First-principles data

compound, space group, system, theory, remark, result
Sr₃SeS₂, P3̄m1, -, r2SCAN meta-GGA, -, direction-averaged hole mass m_h (harmonic mean) 0.591 m_0
CrInO₂, R3̄m, "(112̄0) slab, film 6.0 angstroms in thickness", HSE06 hybrid DFT, doubtful: it includes the strain energy of another functional's geometry, surface energy γ 1.58 J m-2
InZnRhSr, R3m, "neutral In(Rh), 32-atom supercell, referenced to the pure elements", DFT (PBEsol), doubtful, E_form 0.62 eV
CoHfGe, P6̄2m, -, SevenNet-l3i5 (machine-learned potential), -, elastic stiffness coefficient c44 69.43 GPa; frequency of the highest optical mode at Γ in the computed cell 241.7 cm⁻¹; ν_VRH 0.356; v_L (polycrystal) 4.588 km/s; v_t (polycrystal) 2.171 km/s; elastic-constant Debye temperature T_D 293.6 K
Pd₄SiP, Fddd, "Pb(Si), substituted fraction x = 1/4", BEEF-vdW, -, electronic density of states near the Fermi level (within about 0.4 eV) 0.544 states/eV per atom
Sn₂InLa₆, P6̄2m, -, r2SCAN meta-GGA, -, electronic density of states near the Fermi level (within about 0.2 eV) 1.228 states/eV per atom
Nb₂Ti₂CN₃, P4mm, "(110) slab, film 8.7 angstroms in thickness", PET-OMat-S (machine-learned potential), -, surface energy γ 0.96 J m-2
SnPb₃S₂Se₂, P4/mmm, "(110) slab, film 11.9 angstroms in thickness", DFT-LDA, -, E_vac − E_VBM 4.58 eV
NbW2CN2, Amm2, -, DFT (PBEsol), -, formation enthalpy -0.71 eV atom⁻¹
In₂YKI₆, R3, "neutral Y(In) (site 1 of 2), cell size N_atoms = 30", DFT (PBEsol), -, total magnetic moment per cell 2 μ_B; largest single-site spin moment (m_max) 0.472 μ_B
Zn₈Ta, I4/mmm, -, PET-OMat-S (machine-learned potential), -, B_0 88 GPa
ScBa₂O₄, I4/mmm, "(001) slab, film 6.6 angstroms in thickness", AM05, doubtful: it includes the strain energy of another functional's geometry, surface energy γ 0.56 J m-2